NbTiLaKO6 [F-43m, #216] was studied in DFT (r2SCAN), where its root-mean-square Fermi velocity equals 5.11 10⁵ m/s, its plasma frequency along a equals 3.50 eV, its plasma frequency along b equals 3.50 eV and its plasma frequency along c equals 3.50 eV.